{"compound": "Cl15K8Rb4SeTl4", "space_group": "Cm", "method": "r²SCAN", "highest spin magnetic moment among all atomic sites [μB]": 0.536}
{"compound": "U-Ga compound U3Ga5", "space_group": "Cmmm", "system": "substitutional Ge on the Ga site (GeGa) (site 2 of 3), doped with 20% germanium", "method": "PBEsol+SOC", "density of states N(E) averaged over approximately E_F ± 0.4 eV [states/eV per atom]": 1.548}
{"compound": "KAg2PSe4", "space_group": "I-42m", "method": "GGA-PBEsol", "average volume per atom [Å3/atom]": 25.2}
{"compound": "Ca3Zn2As4", "space_group": "C2/m", "method": "HSE", "remark": "doubtful: it includes the strain energy of another functional's geometry", "formation energy [eV/atom]": -0.94}
{"compound": "Sr-Mg-Ag-Zn compound SrMgAg2Zn2", "space_group": "P-3m1", "method": "MACE-MPA-0 (machine-learned potential)", "formation energy [eV/atom]": -0.24}
{"compound": "Ag3As2Ca3Sb", "space_group": "P-62m", "method": "PET-OMat-S (machine-learned potential)", "average volume per atom [Å3/atom]": 23.0}
{"compound": "AsIn5Sb4", "space_group": "Cm", "system": "neutral vacant Sb site (VSb) (site 2 of 4), 30-atom supercell, elemental reference states", "method": "DFT-LDA", "remark": "doubtful: it includes the strain energy of another functional's geometry", "energy of formation [eV]": 2.64}
{"compound": "BaV3O8 (barium vanadium oxide)", "space_group": "R-3", "method": "HSE", "remark": "doubtful: the cell isn't fully relaxed", "highest spin magnetic moment among all atomic sites [μB]": 0.843}
{"compound": "CoNi2Sb (cobalt nickel antimonide)", "space_group": "P4/mmm", "system": "substitutional Pb on the Sb site (PbSb), 1/8 substitution", "method": "r2SCAN+SOC", "energy of substitution [eV]": 1.31}
{"compound": "ZnInAsTe", "space_group": "R3m", "method": "GGA-PBEsol", "remark": "doubtful: the gap is so narrow that the bands may be inverted", "average electron effective mass [m_0]": 0.03}
{"compound": "CsNa2F3 (cesium sodium fluoride)", "space_group": "Immm", "system": "(010) slab, film thickness 4.6 Å", "method": "HSE", "mean nearest-neighbour distance [Å]": 2.327, "slab thickness d between the centres of the outermost atoms [Å]": 2.404, "closest atom–atom distance [Å]": 2.189}
{"compound": "Ca-Zn-Ga compound CaZnGa3", "space_group": "I-4m2", "system": "(100) slab, film thickness 8.3 Å", "method": "HSE12", "theoretical electronic band gap [eV]": 0.00}